Cu3FeS4 (space group I-42m, no. 121)
functional: HSE06 hybrid DFT
N(E) within ~0.2 eV of EF: 0.259 states/eV per atom
spin polarisation near the Fermi level: 97.99 %
max. atomic spin moment ms: 3.525 μ_B

Ba2TiRuO6 (space group P4/mmm, no. 123)
functional: DFT (PBEsol)
N(E) within ~0.2 eV of EF: 0.399 states/eV per atom
Hill-averaged shear modulus GH: 102.6 GPa
E_VRH: 259.9 GPa
C11: 303.2 GPa
C12: 150.6 GPa
C13: 109.3 GPa

MnCoLi2 (space group P4/mmm, no. 123)
functional: rVV10
N(E) within ~0.2 eV of EF: 0.644 states/eV per atom
average band velocity magnitude at EF: 3.208 10⁵ m/s
spin polarisation near the Fermi level: -22.36 %
max. atomic spin moment ms: 3.112 μ_B
magneto-crystalline anisotropy energy per atom (positive values indicate an easy axis): -0.030 meV atom⁻¹
magnetocrystalline anisotropy energy density (positive for an easy axis): -0.374 MJ/m³

rhombohedral V2O3, at 3 GPa
functional: SCAN+rVV10
N(E) within ~0.2 eV of EF: 0.432 states/eV per atom
spin polarisation near the Fermi level: 100 %
max. atomic spin moment ms: 1.887 μ_B
measured: V2O3 (R-3c) at ambient pressure: ordered moment = 1.2 μB (for V)

HfNi4Hg (space group F-43m)
functional: DFT-LDA
N(E) within ~0.2 eV of EF: 0.665 states/eV per atom

HfCuSn (space group P-62m)
functional: DFT-LDA
remark: doubtful: the k-mesh, or the interpolation on it, may be too coarse
N(E) within ~0.2 eV of EF: 0.475 states/eV per atom

TiRuCu (space group Cmcm, no. 63)
functional: MS-PBEl
N(E) within ~0.2 eV of EF: 0.572 states/eV per atom

Rh3Pd (space group Imm2)
functional: WC
N(E) within ~0.2 eV of EF: 1.921 states/eV per atom
average band velocity magnitude at EF: 2.531 10⁵ m/s

Ni2CuAl5 (space group Imm2, no. 44)
functional: HSE06 hybrid DFT
N(E) within ~0.2 eV of EF: 0.306 states/eV per atom

Al2GaP3 (space group Immm, no. 71)
functional: r2SCAN meta-GGA
N(E) within ~0.2 eV of EF: 0.396 states/eV per atom

CoRh (space group P-3m1)
functional: DFT (PBEsol)
N(E) within ~0.2 eV of EF: 1.235 states/eV per atom
average band velocity magnitude at EF: 3.191 10⁵ m/s
spin polarisation near the Fermi level: 12.53 %
max. atomic spin moment ms: 1.656 μ_B

SmFeGe (space group P4/nmm, no. 129)
functional: r2SCAN meta-GGA
N(E) within ~0.2 eV of EF: 2.023 states/eV per atom
spin polarisation near the Fermi level: 35.50 %
max. atomic spin moment ms: 5.405 μ_B

Cd4SnSe5 (space group I4/mmm, no. 139)
functional: BEEF-vdW
N(E) within ~0.2 eV of EF: 0.157 states/eV per atom

LaW2SiGeC (space group P4mm, no. 99)
functional: vdW-DF2
N(E) within ~0.2 eV of EF: 0.462 states/eV per atom

MoFe3Te4 (space group P-43m, no. 215)
functional: r2SCAN meta-GGA
remark: doubtful
N(E) within ~0.2 eV of EF: 0.903 states/eV per atom
spin polarisation near the Fermi level: -100 %
max. atomic spin moment ms: 3.046 μ_B

SrPd2In (space group Pmmn, no. 59)
functional: r2SCAN meta-GGA
N(E) within ~0.2 eV of EF: 0.345 states/eV per atom
ΔE relative to P63/mmc: -2.23 meV atom⁻¹